Computed values

r2SCAN meta-GGA gives orthorhombic Au1 Ca1 Zn2 in #63 a formation energy of -0.49 eV/atom.
r2SCAN meta-GGA gives orthorhombic Ba2 Cu2 O5 in #33 an elastic tensor component C$_{11}$ of 47.1 GPa, an elastic tensor component C$_{12}$ of 22.9 GPa, an elastic tensor component C$_{13}$ of 49.5 GPa, an elastic tensor component C$_{22}$ of 65.6 GPa, an elastic tensor component C$_{23}$ of 43.3 GPa and an elastic tensor component C$_{33}$ of 126 GPa.
r2SCAN meta-GGA gives hexagonal Fe1 Ni4 Y1 in #187 a magnetic moment of 0.74 Bohr magnetons per atom. In experiments on Fe1 Ni4 Y1 (P6/mmm), the saturation moment per atom is 0.597 μB.
r2SCAN+rVV10 predicts that tetragonal Ca2 Cl1 F2 I1 in #99 has an energy separation between the two highest valence bands of 1.03 eV.
r2SCAN meta-GGA gives tetragonal Rh3 V1 Zn2 in #123 a formation energy of -0.49 eV/atom.
r2SCAN meta-GGA gives monoclinic Ac1 F1 Mo2 O7 in #13 an actinium 6d occupation number per atom of 0.9, an occupied Ac 6d band center relative to the valence band maximum of -2.78 eV, an actinium 5f occupation number per atom of 0.4, an occupied Ac 5f band center relative to the valence band maximum of -2.21 eV, a molybdenum 4d occupation number per atom of 3.4 and an occupied Mo 4d band center relative to the valence band maximum of -3.59 eV.
r2SCAN meta-GGA predicts that tetragonal Cu1 Ni1 Ti2 in #123 has a position of the reflectivity dip of 600 nm and a minimum reflectance of the dip of 37 %.
r2SCAN+U gives orthorhombic Co1 F4 K1 in #63 a magnetic moment of 0.00 Bohr magnetons per atom.
r2SCAN meta-GGA predicts that rhombohedral Ac1 H6 La1 in #166 has an electron DOS mass m$_{de}$ of 1.4 mₑ, an electron effective density of states (Nc) at room temperature of 4.3e+19 cm^-3, a gap to the next-higher conduction band of 0.00 eV, a hole effective mass m$_{h}$* of 0.30 mₑ, a hole DOS effective mass of 0.30 mₑ and an effective density of states in the valence band at room temperature of 4.1e+18 cm^-3.
r2SCAN+U predicts that KFeGaF6 in C2/c has a V$_{zz}$(K) of -1.31 ×10²¹ V/m², a K quadrupolar asymmetry parameter η$_{Q}$ of 0.19, a K quadrupolar coupling constant C$_{Q}$ (absolute value) of 1.91 MHz, a K NQR frequency ν$_{NQR}$ (highest line) of 0.962 MHz, a V$_{zz}$(Fe) of 18.8 ×10²¹ V/m² and a Fe quadrupolar asymmetry parameter η$_{Q}$ of 0.43.
r2SCAN+rVV10 predicts that trigonal Br1 Cd1 Cl1 in #156 has an electron band mass of 0.34 mₑ.
r2SCAN+rVV10 predicts that orthorhombic S1 Se1 Si1 in #46 has an energy separation between the two highest valence bands of 0.78 eV.
r2SCAN meta-GGA gives Ni2ZnP in Pnma a Zn quadrupolar coupling constant C$_{Q}$ (absolute value) of 9.15 MHz, a Zn NQR frequency ν$_{NQR}$ (highest line) of 2.74 MHz, a V$_{zz}$(P) of 4.24 ×10²¹ V/m² and a P quadrupolar asymmetry parameter η$_{Q}$ of 0.80.
r2SCAN meta-GGA predicts that monoclinic Au1 Ba2 Pd6 Sb1 in #12 has an Im ε$_{inter}$ at ħω = 0.5 eV of 39, an Im ε$_{inter}$ at ħω = 0.75 eV of 25, an Im ε$_{inter}$ at ħω = 1 eV of 23, an Im ε$_{inter}$ at ħω = 1.25 eV of 22, an Im ε$_{inter}$ at ħω = 1.5 eV of 22 and an Im ε$_{inter}$ at ħω = 2 eV of 19.
r2SCAN+rVV10 predicts that Na2TlSbSe4 in I-4m2 has a Fermi-level DOS including spin-orbit effects of 0.21 per eV per atom.
r2SCAN+rVV10 predicts that trigonal Cl6 In1 Sn1 Tm1 in #149 (remark: 4f levels left out) has an energy above hull (E$_{hull}$) of 53 meV atom⁻¹, a crystallographic density D$_{x}$ of 3.63 g/cm³ and a SOC-corrected formation energy of -1.785 eV/atom.